When an F atom (in C4F3; bonded to C; F-C 1.33 Å) of reacted hexafluorobutadiene (split into 3 × F (on La) and C4F3 (on La and O)) on pristine (0001) facet of hexagonal-phase La2O3 (surface coverage 0.83 nm⁻²) is calculated with HSE06 ΔSCF on r2SCAN+rVV10 geometries (remark: its lab check passed, but had no case like this; other products may be lower; a little less sure, as it converged slowly), the BE(F 1s) relative to E_vac of the surface prior to adsorption (single-line experimental calibration) is 692.82 eV.
When Mg substituting for Si neighboring vanadium substituting for Si in 4H-silicon carbide (4H polytype, charge -2, spin 1/2, on the quasi-cubic site of Si and the quasi-cubic site of Si, about C1 symmetry, nucleus: Si with 4 C at 1.82 to 1.90 Å, 3.05 Å from the atom with the most spin) is calculated with r2SCAN on HSE06 geometries, the atomic spin population (Voronoi partitioning) is 0.005 electrons.
When the reaction Zr(CH3)* → Zr* + CH3* on Al-terminated D023-ZrAl3(110) is calculated with rev-vdW-DF2 (remark: this method missed its lab check; the saddle has no imaginary mode on a rigid slab), the activation energy from the adsorbed reactant is 0.88 eV.
When a free-standing (001) slab of monoclinic (P21/c) Hf0.5Zr0.5O2 with 6 cation layers (Hf and Zr in alternate planes, 2×1 cell, bare, doped with 1 Ti for Hf per 53 Å² cell, dopants in the second cation layer at the face with the lower vacuum level before doping) is calculated with r2SCAN+rVV10 (remark: not checked against measurements), the average bond-vector distortion on doping, cation layer 1 counted from the higher-vacuum-level face of the undoped film is 0.00 angstrom, the average bond-vector distortion on doping, cation layer 2 counted from the higher-vacuum-level face of the undoped film is 0.00 angstrom, the average bond-vector distortion on doping, cation layer 3 counted from the higher-vacuum-level face of the undoped film is 0.01 angstrom, the average bond-vector distortion on doping, cation layer 4 counted from the higher-vacuum-level face of the undoped film is 0.04 angstrom, the average bond-vector distortion on doping, cation layer 5 counted from the higher-vacuum-level face of the undoped film is 0.14 angstrom and the average bond-vector distortion on doping, cation layer 6 counted from the higher-vacuum-level face of the undoped film is 0.11 angstrom.
We ran G0W0@ωB97X-D3(BJ)//ωB97X-D3(BJ) on gaseous ScCl3(OH2) (name: aquatrichloroscandium) (remark: not checked against measurements) and found that its negative of the energy of occupied level 7 relative to vacuum, counted from the highest, degenerate levels grouped is 18.3 eV, its negative of the energy of occupied level 8 relative to vacuum, counted from the highest, degenerate levels grouped is 21.9 eV, its negative of the energy of occupied level 9 relative to vacuum, counted from the highest, degenerate levels grouped is 23.9 eV and its negative of the energy of occupied level 10 relative to vacuum, counted from the highest, degenerate levels grouped is 35.4 eV.
When an interstitial oxygen impurity just beneath the (10-10) face of ruthenium (least tightly bound of 10 adsorbed O per cell (14.4 per nm²), incorporated at its most favorable site up to 2.15 Å into the slab, with the others kept on the surface) is calculated with r2SCAN+rVV10 on rescaled rev-vdW-DF2 geometries (remark: the same calculation in rev-vdW-DF2 missed its lab check on pure metals; reference state: metastable, as a structure with a displaced host atom lies lower), the energy relative to adsorbed O is 0.00 eV.
We ran TASK on r2SCAN geometries on c-BN:Ge (F-43m) with Ge_B on 1.56% of B sites, 1.3×10²¹ cm⁻³ (neutral dopants on a regular lattice, r2SCAN cell of the dopant-free crystal, SOC off) (remark: not checked against measurements) and found that its v_doped/v_undoped (band velocity at the Fermi surface, supercell folding corrected) is 0.99, its spectral weight retained by the unfolded band at E_F is 97 %, its contribution of germanium orbitals to the band on the Fermi surface (FS) is 6.5 % and its Fermi-surface band character from the original atom on the dopant site, before substitution is 0.9 %.
We ran HSE06 on r2SCAN+rVV10 geometries on a parallel bilayer of GaSe-type AlS on GaS in AbbA BccB stacking (stacking sequence read from the bottom up, capital letters denote anions, lattice-matched by strain) (remark: not checked against measurements) and found that its calculated band gap is 2.58 eV.
We ran r²SCAN on an O atom (bonded to 3 In and 1 Ga; 2.46 Å from the defect) at an O vacancy with one H 2.8 Å away (charge -1; as H on metal; the missing O was bonded to 4 In; the metals nearest to the vacant site are In at 1.7 Å, In at 2.0 Å, In at 2.2 Å, In at 2.4 Å and Ga at 3.4 Å) in amorphous multicomponent oxide with In, Ga and Zn cations in a mole ratio of 3:2:1 (remark: such values missed their lab check; a learned potential made the glass; it may ionize in a larger cell; metals trap two of the electrons, and in HSE06 such forms are almost never as stable as charge +1; the sign means little, as η is near 1) and found that its ¹⁷O quadrupolar coupling constant C_Q is 2.32 MHz and its EFG asymmetry parameter η is 0.97.
When the etch step *Ga + *OH + HCl(g) + H2O(g) → *Ga-Cl + H2O(g) + H2O(g) (HCl turning OH into H2O, with H2O as the proton's relay) on GaN(0001) with 75% of the surface Ga atoms terminated by OH and 25% by H2O (1.05 nm² supercell) is calculated with rev-vdW-DF2//r2SCAN+rVV10 (remark: not checked against measurements; the polar slab has an unscreened field; the surface is metastable, as it has a lower form), the co-adsorption energy of both molecules before reaction (negative if bound) is -1.02 eV, the ΔE_rxn (separated reactants → separated products) is -0.53 eV, the ΔE_rxn (separated reactants → separated products, most favourable site found) is -0.57 eV, the ΔE_rxn (separated reactants → adsorbed products, before desorption) is -0.86 eV and the E_des of both gaseous products is 0.33 eV.
We ran DD-PBE0 on HSE06 geometries on a nearest-neighbor Si(Hf)–Si(Hf) pair in HfZrO4 (HZO) (Pc) (polar orthorhombic phase, alternating Hf/Zr (001) layers, charge state -1, S = 1/2, approximately C1 symmetry) (remark: this charge is never the stable one) and found that its total spin-up minus spin-down population of the Hf atoms is 0.10 electrons, its total spin-up minus spin-down population of the O atoms is 0.27 electrons, its total spin-up minus spin-down population of the Si atoms is 0.00 electrons and its total spin-up minus spin-down population of the Zr atoms is 0.63 electrons.
We ran optB88-vdW on rev-vdW-DF2 geometries on an ordered monolayer of the carboxylic acid C13H26O2 (R-COOH → RCOO* + ½ H2, R = dodecyl) on bare Nb(110) substrate (coverage 4.34 molecules nm⁻², 1 per surface cell) (remark: not checked against measurements; a carboxylate has bent over, and binds through its carbon too) and found that its reaction energy per molecule relative to the uncoated surface and gas-phase molecules (negative = favorable) is -4.50 eV.
When the band of the Si-O stretch of OH bonded to Si (mixed with the motion of the slab's own bonds; bend of OH bonded to Si; the higher in wavenumber of 2 such; 8 modes per cell) at the reacting site before the step O-MoOCl3* + H → O-MoOCl2* + HCl (earlier: MoOCl4 binds at O-H and loses Cl as HCl) on SiO2(101) (α-cristobalite, 4.9 single silanols/nm²) (1.6 nm² surface cell) is calculated with GGA-PBEsol (remark: not checked against measurements), the infrared band strength per cell for out-of-plane polarisation is 700 km/mol.
When initially bare tetragonal SrTiO3(001), TiO2-ended, after replacing 0.8 O per nm² by 2 F each (1.21 nm² cell) is calculated with rev-vdW-DF2//r2SCAN+rVV10, the change in the vacuum level from the unmodified surface, with potentials aligned deep in the slab is 0.39 eV.
We ran PW6B95-D3(BJ)//ωB97X-D3(BJ) on the gas-phase reaction Pt(NH2)2F4 + NH3 → Pt(NH2)3F3 + HF (remark: the same calculation in ωB97M-V missed its lab check on activation energies; spin-contaminated; a species has a lower, rearranged form; part of the path wasn't followed, so the barrier may be higher) and found that its activation enthalpy at 298 K relative to the separated reactants on the singlet surface is 63.8 kJ/mol.
When α-Ga2O3 (R-3c) doped with In on 6.25% of the Ga sites (2.6×10²¹ cm⁻³) (periodic neutral impurities, r2SCAN lattice of the undoped host) is calculated with r²SCAN (remark: not checked against measurements), the average linear lattice strain if the cell were allowed to relax is 0.635 %, the relative change in lattice parameter c on relaxing the cell is 0.518 %, the stress-free strain perpendicular to c is 0.694 %, the linear lattice strain per unit dopant concentration is 2.45 Å3 and the calculated bandgap shift caused solely by the dopants' lattice strain is -0.216 eV.
We ran harmonic transition-state theory on r2SCAN+rVV10//rev-vdW-DF2 on AlH(CH3)2* ⟶ AlH(CH3)* + CH3* on Al/Co-terminated CoAl(110) with a CH2CHCH2 areal density of 3.3 per nm² (supercell area of 0.91 nm²) (remark: the same calculation in rev-vdW-DF2 missed its lab check on clean surfaces' barriers; the saddle has no imaginary mode on a rigid slab; the energy of spin polarization is rev-vdW-DF2's; the barrier may be too low, as DFT didn't follow the whole path; the slab's lower magnetic state isn't used) and found that its log10 k_fwd (s⁻¹) at 200 °C is 2.3, its log10 k_fwd (s⁻¹) at 300 °C is 4.1, its log10 k_fwd (s⁻¹) at 400 °C is 5.3, its log10(k_rev/s⁻¹) at 300 °C, per site at unit coverages is -4.6 and its log10 of the probability of reaction per impinging gas molecule at 300 °C, provided the layer does not block it is 0.0.
We ran r²SCAN on Ta substituting for Co at the coincidence interface of Si-terminated CoSi2(111) with N-terminated WC-type TaN(0001) (substituting for Co 1.0 Å from the interface plane, one solute atom per 0.86 nm², matched at 7:12 surface cells, rotated by 10.9°, TaN strained by -2.2% and -2.2%) (remark: not checked against measurements; an idealized interface, with no sites tried inside the TaN; may depend strongly on the coverage; a lower structure may exist; the clean interface may be only metastable) and found that its segregation energy from its most stable form, off the lattice sites beside an empty Co site, in bulk CoSi2 (negative if bound) is -3.04 eV.
We ran r2SCAN+rVV10//rev-vdW-DF2 on cleavage of hydrogen from surface-bound CH3CHCH, with CH2CHCH and H both staying adsorbed, on Ni2Al3(10-11) terminated by aluminum (remark: not checked against measurements) and found that its ΔE_r (each adsorbed species calculated separately) is -0.36 eV.
We ran r2SCAN+rVV10 on the reaction Cu* + HCl(g) + 2 NH3(g) → Cu vacancy holding 1 H + CuCl(NH3)2(g) at a top Cu atom (originally bonded to 1 O) on bare Cu2O(111) surface (1.24 nm² supercell) (remark: not checked against measurements; its electronic state is in doubt) and found that its total reaction energy per atom removed is -0.71 eV.
When Cu on Ga's site in zinc-blende GaP (F-43m) (net spin 1 μB at charge -1 and 0 μB at charge -2) is calculated with HISS (remark: such values missed their lab check), the emission FWHM at 0 K for electron capture in charge state -1 is 0.14 eV and the free-to-bound emission linewidth at 0 K (hole capture in charge state -2) is 0.14 eV.
When a P vacancy near the HfO2/In-terminated InP(001) interface (4.9 Å into the InP from interface 2, the lower cation-terminated (001) face of InP against HfO2, at a site bonded to 4 In, Fermi level at the VBM of InP, against black P) is calculated with HISS (remark: one site in one model; not checked against measurements), the E_f (q = +1) is 2.04 eV, the E_f (q = 0) is 3.37 eV, the E_f (q = -1) is 4.35 eV and the E_f (q = -2) is 6.32 eV.
We ran r²SCAN on a nearest-neighbor S(Si)–Ni(i) pair in diamond cubic silicon (Fd-3m) (lowest formation energy configuration for each q) and found that its (2+/1+) defect level above the top of the valence band is 0.16 eV, its linear pressure coefficient of ε(+2/+1) − E_VBM is -7 meV/GPa and its d[E_C − ε(+2/+1)]/dP is -11 meV/GPa.
When the reaction Y* + F* + CH4(g) → Y(CH3)* + HF(g) at the added Y atom (originally bonded to 6 F) on YF3(010) with one added YF3 unit (1.66 nm² supercell) is calculated with RPBE//r2SCAN+rVV10 (remark: not checked against measurements), the energy change on ligand uptake is 2.70 eV.
We ran r2SCAN+rVV10 on the etch step *ZnF2 + HCl(g) → *ZnF2-Cl + H (on 1 O), where Cl is shared with Zn (HCl splitting its H-Cl bond) on fluorinated wurtzite ZnO(10-10), with 11.9 F per nm² (1.34 nm² cell) (remark: not checked against measurements; the surface is metastable, as it has a lower form) and found that its ΔE_ads prior to reaction (< 0 when bound) is -0.39 eV and its product energy relative to the separated reactants is -1.11 eV.
When an interstitial fluorine impurity just beneath the (110) face of copper (energetically most favourable site 2.15–4.3 Å into the slab, at 1.8 F atoms per square nanometre) is calculated with rev-vdW-DF2 (remark: this method missed its lab check on pure metals; a whole plane shifted sideways, so it may depend on the slab's size; metastable, as a structure with a displaced host atom lies lower; reference state: has an imaginary mode, so a lower structure may lie near), the energy relative to adsorbed F is 3.19 eV.
We ran HSE06-D3(BJ)//r2SCAN+rVV10 on the reaction La(tfac)3* → La vacancy + La(tfac)3(g) (tfac = trifluoroacetylacetonate) at a top La atom (originally bonded to 9 F) on LaF3(0001) slab (1.33 nm² supercell) (remark: not checked against measurements; a state may be metastable) and found that its E_des of the etch product is 4.62 eV.
When RhCl3 on Rh(111) with 9.9 preadsorbed CO per nm² (supercell area of 1.01 nm²) is calculated with rev-vdW-DF2, the q_Bader(ads) is -0.16 e, the ΔΦ_ads is -0.39 eV and the largest harmonic frequency of the adsorbed species is 393 1/cm.
We ran rev-vdW-DF2 on CH2CH* dissociation into CH2* and CH* on the Al/Ru-terminated RuAl(110) surface (remark: this method missed its lab check) and found that its activation energy from the adsorbed reactant is 1.06 eV.
When O-deficient, Tm-doped monoclinic Hf0.5Zr0.5O2 (P21/c), 6.25% of cation sites holding Tm and 1.56% of O sites empty for charge neutrality (zero stress, one Hf15Zr15Tm2O63 special quasirandom structure (SQS)) is calculated with HSE (remark: not checked against measurements), the smallest pseudocubic lattice constant is 5.167 angstrom, the middle pseudocubic lattice parameter is 5.194 angstrom and the longest edge of the pseudocubic cell is 5.330 angstrom.
When gaseous Mo(CO)5(py) (name: pentacarbonyl(pyridine)molybdenum) is calculated with ωB97M-V//ωB97X-D3(BJ), the cation relaxation energy (E_relaxed − E_neutral geometry) is -0.33 eV and the anion relaxation energy (E_relaxed − E_neutral geometry) is -0.15 eV.
When a nearest-neighbor B(N)–Mg(B) pair in h-boron nitride (at the measured lattice, charge +2, spin 1/2, about Cs symmetry, nucleus: Mg with 3 N at 2.15 to 2.18 Å and 1 B at 2.28 Å, part of the defect, 2.28 Å from the atom with the most spin) is calculated with r2SCAN on HSE06 geometries (remark: the isotropic part lacks core polarization), the ²⁵Mg isotropic hyperfine coupling constant is -23.0 MHz and the axial component b of the ²⁵Mg hyperfine tensor (A_∥ = A_iso + 2b) is -0.65 MHz.